Computed values

CuCoSCl in I212121 by DFT-r2SCAN => spin polarisation of a current along its best direction 0.0 %, largest altermagnetic splitting 0.00 eV, mean altermagnetic splitting 0.000 eV, lead of the best altermagnetic order over the best other -12.4 meV per magnetic atom